Computed values

With PBEsol+SOC, we obtain for PuSn3 [Pm-3m] (remark: not the ground state) a total magnetic moment per atom of 1.19 μB/atom.
With DFT (r2SCAN), we obtain for orthorhombic WO3 [Pbcn] (12 GPa) (remark: doubtful: the result may have an error that comes from the set-up or the analysis) an orientationally averaged effective hole mass (harmonic average) of 3.895 mₑ.
Calculations on NbIrCu4 [F-43m] with PET-OMat-S (machine-learned potential) yield a lowest zone-center optical phonon frequency (negative if imaginary) of 101.2 1/cm.
Calculations on ReNiSn [P-43m] with MS0 yield an electronic density of states near the Fermi level (within about 0.4 eV) of 0.918 states/eV per atom, a spin polarization ratio near the Fermi energy of 4.91 % and a largest single-site spin moment (m_max) of 0.396 μ_B.
Calculations on La2AgPb [Fm-3m] with DFT-PBEsol (remark: without LO-TO splitting) yield an ω_max(Γ) of 113 1/cm.
Calculations on Nb2MoRu [Fm-3m] with DFT-PBEsol yield a lattice parameter along the a axis of 6.324 Å, a mass density of 10.05 g/cm3 and a mean nearest-neighbour distance of 2.739 Å.
Calculations on LaY5Sc2O12 [P1] (6 GPa) with hybrid DFT (HSE06) yield a theoretical energy band gap of 6.16 eV.
Calculations on W2Ta3Ni [P4/mmm] with optB88-vdW yield an electronic density of states near the Fermi level (within about 0.2 eV) of 0.954 states/eV per atom.
With DFT (r2SCAN), we obtain for AuIn2 [Pnma] ((010) biaxial strain, ε = +1%) a lattice parameter along the a axis of 7.595 Å, a length of lattice vector b of 4.124 Å, a c lattice constant of 8.702 Å, a mass density of 10.40 g/cm3, a mean nearest-neighbour distance of 2.841 Å and a shortest In–neighbor distance in the first coordination shell of 2.760 Å. As measured, unstrained AuIn2 (Fm-3m) has a density of 10.3 g/cm³.
Calculations on FeSCl7 [P1] with rev-vdW-DF2 yield a largest single-site spin moment (m_max) of 3.684 μ_B.
Calculations on Al6Se3S2 [R-3m] with BEEF-vdW (remark: doubtful: it includes the strain energy of another functional's geometry) yield a ΔEf of -0.40 eV/atom.
Calculations on PtAu3Pd3Al [C2/c] with DFT-PBEsol yield a mean Au-site bond distance (CN = 12) of 2.791 Å.
Calculations on SnC9Si2 [P-4m2] with DFT-PBEsol yield an atomic volume of 8.6 Å3/atom.
Calculations on Sc4SiGeO10 [I-4m2] (+4.5% shear, axes [110] and [001]) with PET-OMat-S+D3(BJ) (machine-learned potential) yield an elastic strain energy of 6.464 meV atom⁻¹ and a stress in shear of 3.668 GPa.
Calculations on ordered Si0.5Sn0.5 [P-4m2] with PET-OMat-S (machine-learned potential) yield a C44 of 33.85 GPa, a νH of 0.271, an empirically predicted hardness HV of 4.320 GPa, an aggregate compressional wave velocity VP of 4.547 km s⁻¹, a polycrystalline shear wave velocity of 2.550 km s⁻¹ and a Debye temperature (elastic) of 279.2 K.
Calculations on AuCdGa2 [Cmcm] with r2SCAN+SOC (remark: doubtful: it includes the strain energy of another functional's geometry) yield a ΔEf of -0.12 eV/atom.